First-principles data

compound; case; method; remark; result
amorphous InGaZnO4 (cooled at 270 K/ps); "O atom (bonded to 3 In and 1 Ga; 2.97 Å from the defect) at an O vacancy (charge 0; the missing O was bonded to 2 In, 1 Ga and 1 Zn; nearest metals Ga at 1.6 Å, In at 1.9 Å, Zn at 2.0 Å, In at 2.3 Å and In at 3.6 Å)"; LAK on r²SCAN geometries; "such values missed their lab check; a learned potential made the glass"; ¹⁷O C_Q 1.98 MHz
amorphous In-Ga-Zn-O (In:Ga:Zn = 4:1:1); "O atom (bonded to 2 In and 2 Zn; 2.63 Å from the defect) at an O vacancy holding two H (charge +2; as one H on metal and a hydroxyl; the missing O was bonded to 2 In, 1 Ga and 1 Zn; nearest metals In at 1.6 Å, Ga at 2.4 Å, In at 2.5 Å, Zn at 2.8 Å and In at 3.7 Å)"; r2SCAN meta-GGA; "such values missed their lab check; a learned potential made the glass; the sign means little, as η is near 1"; "¹⁷O C_Q -1.28 MHz; EFG asymmetry parameter η 0.93"
amorphous In-Ga-Zn-O (In:Ga:Zn = 2:1:1); "O atom (bonded to 1 In, 1 Ga and 1 Zn; 3.54 Å from the defect) at an O vacancy (charge 0; the missing O was bonded to 3 In and 1 Zn; nearest metals Zn at 1.7 Å, In at 1.8 Å, In at 2.2 Å, In at 2.6 Å and Zn at 3.5 Å)"; HSE06 on r²SCAN geometries; "such values missed their lab check; a learned potential made the glass"; ¹⁷O C_Q 5.64 MHz
amorphous In-Ga-Zn-O (In:Ga:Zn = 1:2:1); "O atom (neighbours Ga at 1.83 Å (which has 4 O), Zn at 1.95 Å (4 O), In at 2.21 Å (6 O), Zn at 2.26 Å (4 O); 2.95 Å from the defect) at an O vacancy (charge 0; the missing O was bonded to 1 In, 1 Ga and 1 Zn; nearest metals Ga at 1.6 Å, Zn at 1.8 Å, In at 2.0 Å, Zn at 3.4 Å and Ga at 3.5 Å)"; r2SCAN meta-GGA; "such values missed their lab check; a learned potential made the glass"; "¹⁷O C_Q 2.44 MHz; EFG asymmetry parameter η 0.84"
amorphous In-Ga-Zn-O (In:Ga:Zn = 1:1:4); "O atom (bonded to 4 Zn; 2.08 Å from the defect) at interstitial H (charge +1; as a hydroxyl; nearest metals Zn at 2.3 Å, Zn at 2.4 Å, Zn at 2.5 Å, Zn at 2.6 Å and In at 2.7 Å)"; LAK on r²SCAN geometries; "such values missed their lab check; a learned potential made the glass"; ¹⁷O C_Q 1.76 MHz
glassy Ga2O3; "O atom (bonded to 3 Ga; 3.46 Å from the defect) at interstitial H (charge -1; as a hydroxyl; nearest metals Ga at 2.4 Å, Ga at 2.7 Å, Ga at 2.8 Å, Ga at 2.9 Å and Ga at 3.1 Å)"; r2SCAN meta-GGA; "such values missed their lab check; a learned potential made the glass; metals trap two of the electrons, and in HSE06 such forms are almost never as stable as charge +1"; "¹⁷O C_Q 4.19 MHz; EFG asymmetry parameter η 0.45"
amorphous In-Ga-Zn oxide (In:Ga:Zn = 5:1:3); "O atom (bonded to 4 In; 3.06 Å from the defect) at an O vacancy holding two H (charge 0; as two H on metals; the missing O was bonded to 3 In and 1 Ga; nearest metals Ga at 1.9 Å, In at 2.3 Å, In at 2.3 Å, In at 2.4 Å and In at 3.5 Å)"; LAK on r²SCAN geometries; "such values missed their lab check; a learned potential made the glass"; ¹⁷O C_Q -2.01 MHz
amorphous In-Ga-Zn-O (In:Ga:Zn = 3:1:1); O atom (bonded to 4 In at 2.12 to 2.35 Å), pristine structure from quench run 2; LAK on r²SCAN geometries; "such values missed their lab check; a learned potential made the glass"; ¹⁷O C_Q 1.17 MHz